Task: estimate the r²SCAN result for MgZn₂AsClI₂ (space group Pm, #6).
Answer: mean distance from Zn to its 4 nearest neighbours 2.597 Å and mean distance from Mg to its 4 nearest neighbours 2.573 Å

Task: estimate the HSE06 result for Cs₂Li₂MgZnS₄ (space group C222, #21).
Answer: mean distance from Zn to its 4 nearest neighbours 2.402 Å